First-principles data

[r2SCAN+rVV10] α-cristobalite SiO2(101) surface with 4.9 single silanol groups per nm², band of the twist of CH2 bonded to C and Mo (mixed with the rock of CH3 bonded to C; one mode per cell) at the reacting site after the step O-MoCl4* + BEt3 → O-MoEtCl3* + BEt2Cl (earlier: MoCl5 binds at O-H and loses Cl as HCl), 1.6 nm² per periodic cell (remark: not checked against measurements; the product may have lower forms): integrated IR absorption intensity per cell, polarised along the surface normal = 1.4 km/mol
[r2SCAN+rVV10 on rev-vdW-DF2 geometries] clean Ni(111), ordered monolayer of the sulfonic acid C8H18O3S (R-SO3H → RSO3* + ½ H2, R = octyl) (remark: this kind of calculation missed its lab check): optimal packing density among 3.21, 3.85 and 4.81 (lowest energy per molecule) = 4.81 molecules/nm²
[r2SCAN-D4/SMD//B3LYP-D4] Si–Sb bond breaking in the Sb-doped Si model cluster Si(OH)3–SbH2 by HF2⁻ in water, associative attack at 1 molar etchant, with 3 more water molecules included explicitly (remark: this method missed its lab check; the change with temperature is unreliable): log10 of the Eyring rate constant per bond (s⁻¹) at 80 °C and 1 M etchant = 3.9
[r2SCAN ΔSCF] a-InGaZnO (In:Ga:Zn = 1:3:6), Ga atom (with a share of the trapped electrons; neighbours O at 1.88, 1.88 and 1.93 Å; nearest metal Zn at 2.52 Å; 1.69 Å from the defect) at an O vacancy holding one H (charge -1; as H on metal; the missing O was bonded to 1 Ga and 3 Zn; nearest metals Zn at 1.5 Å, Ga at 1.7 Å, Zn at 2.0 Å, Zn at 2.3 Å and Ga at 3.4 Å) (remark: not checked against measurements; a learned potential made the glass; metals trap two of the electrons, and in HSE06 such forms are almost never as stable as charge +1; without the cell's charged background, about 0.2 eV higher per unit of positive charge): Ga 2p chemical shift in binding energy, referenced to the average of all Ga sites in the defect-free film = -0.64 eV
[r2SCAN molecular dynamics] free sheet of graphene, one impact of a neutral 25 eV Ar atom, incident along the normal, on a line that passes 0.76 Å from C at the top and 0.86 Å from C at the top, slab at 0 K, depths below the host's highest atom, negative above it (remark: one trajectory, not a mean): increase in potential energy at t = 74.2 fs = 11.05 eV, increase in potential energy at t = 99.3 fs = 11.62 eV, increase in potential energy at t = 140.9 fs = 9.07 eV
[LAK on r2SCAN geometries] a-InGaZnO (In:Ga:Zn = 4:1:1), Ga atom (bonded to 5 O; 3.99 Å from the defect) at an O vacancy holding one H (charge +1; as H on metal; the missing O was bonded to 3 In; nearest metals In at 2.1 Å, In at 2.2 Å, In at 2.9 Å, In at 3.7 Å and In at 3.7 Å) (remark: such values missed their lab check; a learned potential made the glass): ⁷¹Ga C_Q = 18.2 MHz
[r2SCAN] NTi2 in #136, vacancy-mediated migration of Nb, replacing titanium, with a titanium-site vacancy as its partner: m_Nb at the TS = 0 Bohr magnetons, V_rel (saddle point) = -0.2 Å3, nearest niobium-nitrogen distance at the transition state = 2.02 Å, nearest niobium-titanium distance at the transition state = 2.57 Å
[PBEsol ΔSCF on HSE06 geometries] orthorhombic Hf0.5Zr0.5O2(100) on amorphous SiO2, O atom (bonded to 2 Hf at 2.01 to 2.28 Å and 1 Zr at 2.09 Å; 3.2 Å from the defect's centre; 2.9 Å into the orthorhombic Hf0.5Zr0.5O2 from the interface) at an O vacancy (charge -2; 4.5 Å into the orthorhombic Hf0.5Zr0.5O2 from the interface) in a stack (remark: atoms' shifts narrowly missed their lab check; one small model of the interface; the alloy is an ordered stand-in): ΔBE O 1s vs. the mean reference line in pristine orthorhombic Hf0.5Zr0.5O2 = -0.83 eV, initial-state term of the O 1s binding-energy shift relative to the average line in the orthorhombic Hf0.5Zr0.5O2 without the defect = -0.64 eV, O 1s final-state shift relative to the mean line of the defect-free orthorhombic Hf0.5Zr0.5O2 interior = -0.19 eV
[r2SCAN] a-InGaZnO (In:Ga:Zn = 2:1:2), Ga atom (bonded to 4 O; 3.60 Å from the defect) at interstitial H (charge -1; as a hydroxyl; nearest metals Zn at 2.3 Å, Zn at 2.4 Å, In at 2.4 Å, Zn at 2.5 Å and Ga at 3.3 Å) (remark: such values missed their lab check; a learned potential made the glass; it may ionize in a larger cell; metals trap two of the electrons, and in HSE06 such forms are almost never as stable as charge +1; the sign means little, as η is near 1): ⁷¹Ga C_Q = -8.2 MHz, asymmetry parameter of the nuclear quadrupole interaction = 0.94
[optB88-vdW on rev-vdW-DF2 geometries] clean Ta(110), ordered monolayer of the phosphonic acid C10H6F17O3P (R-PO(OH)2 → RPO3* + H2, R = 1H,1H,2H,2H-perfluorodecyl) (remark: this kind of calculation missed its lab check): optimal packing density among 2.61, 3.26 and 3.72 (lowest energy per molecule) = 3.26 molecules/nm²
[transition-state theory on r2SCAN+rVV10] germanium (100) surface in the 2×1 reconstruction with one hydrogen atom at each end of every dimer, etch step (*Ge)2(*GeH)Ge• + CH3Cl(g) → (*Ge)2(*GeH)GeCl + CH3(g) (the dangling bond taking Cl from CH3Cl), A_cell = 1.28 nm² (remark: this method missed its lab check on barriers; semilocal DFT tends to lower or remove radicals' barriers): log10 of the rate of passage through the TS in s⁻¹ per free site from the gas-phase reactant at 1 Torr and 25 °C = 0.0, log10 of the rate of passage through the TS in s⁻¹ per free site from the gas-phase reactant at 1 Torr and 250 °C = 1.6, log10 of the rate of passage through the TS in s⁻¹ per free site from the gas-phase reactant at 1 Torr and 600 °C = 2.7, log10 of the rate constant in s⁻¹ for reaction from the adsorbed state at 25 °C = 6.0, log10 of the rate constant in s⁻¹ for reaction from the adsorbed state at 250 °C = 8.9, log10 of the rate constant in s⁻¹ for reaction from the adsorbed state at 600 °C = 10.5
[r2SCAN] amorphous In-Ga-O with In:Ga = 1:1, O atom (bonded to 2 In and 1 Ga; 1.26 Å from the defect) at interstitial H (charge +1; as a hydroxyl; nearest metals Ga at 2.4 Å, Ga at 2.5 Å, In at 2.6 Å, In at 2.6 Å and In at 2.7 Å) (remark: such values missed their lab check; a learned potential made the glass): oxygen-17 quadrupolar coupling C_Q = 1.97 MHz, asymmetry parameter of the nuclear quadrupole interaction = 0.28
[TASK on r2SCAN+rVV10 geometries] Se-site-doped 2H-WSe2 (P63/mmc) with an atomic ratio P/(Se + P) of 1% (3.2×10²⁰ cm⁻³), layered crystal in bulk form, neutral dopant superlattice, r2SCAN+rVV10 cell parameters of the undoped host, SOC excluded (remark: the same calculation in HSE06 missed its lab check; the sampled k-points may miss some valleys): conductivity effective mass of the undoped host with an equal hole concentration in jellium = 0.820 m_0, unscreened plasma energy Ep of the host crystal with the same hole density compensated by jellium instead of dopant ions = 0.736 eV
[HISS] a regular Al-O bond near the interface of Al2O3 on 4H-SiC(0001), 1.3 Å into the amorphous Al2O3 from interface 1, the Si face, (0001), of 4H-SiC against Al2O3, total charge 0, reaction: among the atoms of Al-O + HF, a step that breaks O-H and forms O-H (remark: one path at one site in one model; a more direct path may be much lower; not checked against measurements): energy of the transition state with respect to the neutral site plus free HF = 0.35 eV
[LDA on r2SCAN+rVV10 geometries] a shorted capacitor of polar (Pca21) ZrO2 (001) between Ti-ended TiN(111) electrodes, 8 cation planes thick, rock-salt TiN strained to fit the film, abrupt single-domain model, polarization counted from cubic fluorite, with 1/2 N added for each outermost cation at its top interface, polarized toward the top interface (remark: the same calculation in HSE06 missed its lab check): n-type Schottky barrier with polarisation pointing away from the interface = 0.76 eV, n-type SBH (polarization into the interface) = 0.40 eV, depth of the valence-band maximum below the electrode Fermi level (P away from the interface) = 3.05 eV, Φp (P pointing toward the interface) = 3.41 eV
[PBEsol] Hf0.5Zr0.5O2 in the tetragonal P42/nmc phase, epitaxial constraint: polar phase (101), biaxial strain -1%, orientation of lowest energy for this phase, 1 SQS, Hf16Zr16O64 (remark: the same calculation in r2SCAN+rVV10 missed its lab check): ΔE vs. polar Pca21 film = 52.4 meV per formula unit